Calculated properties

According to GGA-PBEsol, GaBN2 (space group No. 115) (remark: doubtful: the cell and its end members may not have kept one structure) has a mixing energy relative to GaN and BN in the F-43m structure of 327.5 meV atom⁻¹.